Computed values

| Crystal | System | Method | Remark | Shortest bond length Hf-O [Å] | Longest bond length Hf-O [Å] |
|---|---|---|---|---|---|
| bare monoclinic HfO2(001) | surface Hf atom (bonded to 6 O; 0.9 Å below the adsorbate-free surface's top heavy atom) beside reacted HCOOH (split into CHO2 (on Hf) and H (on O)), coverage 0.95 per nm² | r2SCAN+rVV10 | the surface is metastable, as it has a lower form; other products may be lower | 2.04 | 2.23 |